Calculated properties

Ca3SiGe5 (R3), -0.8% biaxial strain in the (0001) plane by r2SCAN => D(E) averaged from about 0.2 eV below to about 0.2 eV above E_F 0.085 states/eV per atom
Ti₂CO₂ (I-4m2), under an applied pressure of 9 GPa by MACE-MPA-0 (machine-learned potential) => mean atomic volume 12 Å³/atom